First-principles data

amorphous In-Ga-Zn oxide (In:Ga:Zn = 4:1:1), O atom (bonded to 3 In and 1 Zn; 3.87 Å from the defect) at interstitial H (charge -1; as H on metal; nearest metals In at 1.8 Å, In at 2.1 Å, Zn at 3.0 Å, In at 3.1 Å and In at 3.4 Å) by r²SCAN (remark: not checked against measurements; a learned potential made the glass; usually not the lowest form at this charge; without the cell's charged background, about 0.2 eV higher per unit of positive charge; with the core hole its sign may differ) → O 1s binding energy shift in the initial-state approximation, relative to the O mean in the pristine film -0.20 eV, initial-state O 1s core-level binding energy shift relative to the same atom in the defect-free structure 0.02 eV
amorphous In-Zn oxide (In:Zn = 2:1), O atom (bonded to 3 In; 3.25 Å from the defect) at interstitial H (charge -1; as a hydroxyl; nearest metals Zn at 2.5 Å, Zn at 2.6 Å, In at 2.7 Å, In at 2.8 Å and In at 2.9 Å) by r²SCAN (remark: not checked against measurements; a learned potential made the glass; metals trap two of the electrons, and in HSE06 such forms are almost never as stable as charge +1; includes a lasting rearrangement of the glass; without the cell's charged background, about 0.2 eV higher per unit of positive charge; with the core hole its sign may differ) → O 1s binding energy shift in the initial-state approximation, relative to the O mean in the pristine film -0.12 eV, initial-state O 1s core-level binding energy shift relative to the same atom in the defect-free structure -0.07 eV
amorphous In-Ga-Zn oxide (In:Ga:Zn = 5:1:3), O atom (neighbours Zn at 1.92 Å (which has 4 O), In at 2.06 Å (5 O), In at 2.18 Å (5 O), In at 2.59 Å (4 O); 3.6 Å from the defect) at an O vacancy (charge 0; the missing O was bonded to 2 In, 1 Ga and 1 Zn; nearest metals In at 1.7 Å, In at 1.9 Å, Zn at 2.6 Å, Ga at 3.2 Å and Ga at 3.3 Å) by r²SCAN (remark: not checked against measurements; a learned potential made the glass; with the core hole its sign may differ) → O 1s binding energy shift in the initial-state approximation, relative to the O mean in the pristine film -0.24 eV, initial-state O 1s core-level binding energy shift relative to the same atom in the defect-free structure -0.50 eV
amorphous InZnO_x (In/Zn = 5/1), O atom (bonded to 4 In; 3.51 Å from the defect) at an O vacancy with one H 3.4 Å away (charge -1; as H on metal; the missing O was bonded to 3 In and 1 Zn; the metals nearest to the vacant site are In at 1.7 Å, In at 2.0 Å, In at 2.4 Å, In at 2.5 Å and Zn at 3.7 Å) by r²SCAN (remark: not checked against measurements; a learned potential made the glass; the structure isn't a minimum in HSE06; it may ionize in a larger cell; metals trap two of the electrons, and in HSE06 such forms are almost never as stable as charge +1; without the cell's charged background, about 0.2 eV higher per unit of positive charge; with the core hole its sign may differ) → O 1s binding energy shift in the initial-state approximation, relative to the O mean in the pristine film 0.32 eV, initial-state O 1s core-level binding energy shift relative to the same atom in the defect-free structure 0.37 eV
amorphous In-Ga oxide (In:Ga = 2:1), O atom (neighbours Ga at 2.00 Å (which has 5 O), In at 2.03 Å (5 O), In at 2.22 Å (6 O); 2.71 Å from the defect) at an O vacancy (charge 0; the missing O was bonded to 2 In and 1 Ga; nearest metals In at 1.7 Å, Ga at 1.9 Å, In at 2.4 Å, In at 3.4 Å and In at 3.4 Å) by r²SCAN (remark: not checked against measurements; a learned potential made the glass; it may ionize in a larger cell; with the core hole its sign may differ) → O 1s binding energy shift in the initial-state approximation, relative to the O mean in the pristine film -0.33 eV, initial-state O 1s core-level binding energy shift relative to the same atom in the defect-free structure 0.42 eV
amorphous Ga-Zn oxide (Ga:Zn = 1:5), O atom (bonded to 4 Zn; 3.88 Å from the defect) at an O vacancy (charge +2; the missing O was bonded to 4 Zn; nearest metals Zn at 2.3 Å, Zn at 2.4 Å, Zn at 2.6 Å, Zn at 3.3 Å and Zn at 3.4 Å) by r²SCAN (remark: not checked against measurements; a learned potential made the glass; without the cell's charged background, about 0.2 eV higher per unit of positive charge; with the core hole its sign may differ) → O 1s binding energy shift in the initial-state approximation, relative to the O mean in the pristine film -0.06 eV, initial-state O 1s core-level binding energy shift relative to the same atom in the defect-free structure -0.32 eV
a-In–Ga–Zn–O with cation ratio In:Ga:Zn = 3:2:1, O atom (bonded to 2 In and 1 Ga; 2.67 Å from the defect) at an O vacancy with two H 2.1 and 4.1 Å away (charge +2; as one H on metal and a hydroxyl; the missing O was bonded to 1 In and 2 Ga; the metals nearest to the vacant site are Ga at 2.4 Å, In at 2.5 Å, Ga at 2.6 Å, In at 3.2 Å and In at 3.3 Å) by r²SCAN (remark: not checked against measurements; a learned potential made the glass; without the cell's charged background, about 0.2 eV higher per unit of positive charge; with the core hole its sign may differ) → O 1s binding energy shift in the initial-state approximation, relative to the O mean in the pristine film -0.41 eV, initial-state O 1s core-level binding energy shift relative to the same atom in the defect-free structure -0.05 eV
amorphous Ga2O3, O atom (bonded to 3 Ga; 3.97 Å from the defect) (the lower in shift of 2 such) at an O vacancy holding one H (charge -1; as H on metal; the missing O was bonded to 3 Ga; nearest metals Ga at 1.7 Å, Ga at 1.9 Å, Ga at 2.1 Å, Ga at 3.1 Å and Ga at 3.3 Å) by r²SCAN (remark: not checked against measurements; a learned potential made the glass; metals trap two of the electrons; includes a lasting rearrangement of the glass; without the cell's charged background, about 0.2 eV higher per unit of positive charge; with the core hole its sign may differ) → O 1s binding energy shift in the initial-state approximation, relative to the O mean in the pristine film 0.04 eV, initial-state O 1s core-level binding energy shift relative to the same atom in the defect-free structure -0.14 eV
a-In–Ga–Zn–O with cation ratio In:Ga:Zn = 2:1:3, O atom (bonded to 1 In and 2 Zn; 3.63 Å from the defect) at an O vacancy holding one H (charge +1; as H on metal; the missing O was bonded to 4 In; nearest metals In at 2.1 Å, In at 2.2 Å, In at 2.4 Å, In at 2.7 Å and Zn at 3.0 Å) by r²SCAN (remark: not checked against measurements; a learned potential made the glass; without the cell's charged background, about 0.2 eV higher per unit of positive charge; with the core hole its sign may differ) → O 1s binding energy shift in the initial-state approximation, relative to the O mean in the pristine film 0.17 eV, initial-state O 1s core-level binding energy shift relative to the same atom in the defect-free structure 0.25 eV
amorphous In-Zn oxide (In:Zn = 1:2), O atom (bonded to 4 Zn; 2.63 Å from the defect) at interstitial H (charge -1; as a hydroxyl; nearest metals Zn at 2.2 Å, In at 2.5 Å, Zn at 2.5 Å, Zn at 2.6 Å and Zn at 2.7 Å) by r²SCAN (remark: not checked against measurements; a learned potential made the glass; it may ionize in a larger cell; metals trap two of the electrons, and in HSE06 such forms are almost never as stable as charge +1; includes a lasting rearrangement of the glass; without the cell's charged background, about 0.2 eV higher per unit of positive charge; with the core hole its sign may differ) → O 1s binding energy shift in the initial-state approximation, relative to the O mean in the pristine film -0.18 eV, initial-state O 1s core-level binding energy shift relative to the same atom in the defect-free structure -0.31 eV
a-In–Ga–Zn–O with cation ratio In:Ga:Zn = 10:1:1, O atom (neighbours Zn at 1.95 Å (which has 4 O), In at 2.18 Å (5 O), In at 2.20 Å (4 O), In at 2.20 Å (5 O); 2.47 Å from the defect) at interstitial H (charge -1; as H on metal; nearest metals In at 1.9 Å, In at 2.0 Å, Zn at 2.5 Å, In at 3.0 Å and In at 3.6 Å) by r²SCAN (remark: not checked against measurements; a learned potential made the glass; usually not the lowest form at this charge; without the cell's charged background, about 0.2 eV higher per unit of positive charge; with the core hole its sign may differ) → O 1s binding energy shift in the initial-state approximation, relative to the O mean in the pristine film -0.17 eV, initial-state O 1s core-level binding energy shift relative to the same atom in the defect-free structure -0.62 eV
amorphous InGaO_x (In/Ga = 1/1), O atom (bonded to 2 In and 2 Ga; 3.42 Å from the defect) at interstitial H (charge +1; as a hydroxyl; nearest metals In at 2.4 Å, Ga at 2.4 Å, Ga at 2.5 Å, In at 2.6 Å and In at 3.8 Å) by r²SCAN (remark: not checked against measurements; a learned potential made the glass; without the cell's charged background, about 0.2 eV higher per unit of positive charge; with the core hole its sign may differ) → O 1s binding energy shift in the initial-state approximation, relative to the O mean in the pristine film 0.21 eV, initial-state O 1s core-level binding energy shift relative to the same atom in the defect-free structure 0.03 eV